Computed values

2H-molybdenum disulphide, F_S-N_S complex, 2H polytype, at the measured lattice, charge 0
functional: r2SCAN
remark: such values missed their lab check, which had only other elements
initial-state Mo 3d binding-energy shift from the perfect crystal (mean over 3 atoms 1.8 Å from the defect's centre): 0.35 eV
initial-state S 2p binding-energy shift from the perfect crystal (mean over 6 atoms 3.4 Å from the defect's centre): 0.02 eV
initial-state S 2p binding-energy shift from the perfect crystal (mean over 6 atoms 3.6 Å from the defect's centre): 0.07 eV